Computed values

According to r2SCAN on HSE06 geometries, Al on Si's site next to Pt on Si's site in diamond cubic Si (space group Fd-3m) (charge 0, spin 1/2, about C1 symmetry, nucleus: Si with 4 Si at 2.34 to 2.35 Å, 6.12 Å from the atom with the most spin, mean of 2 alike) has a site spin magnetisation (Voronoi-cell integration) of 0.036 electrons.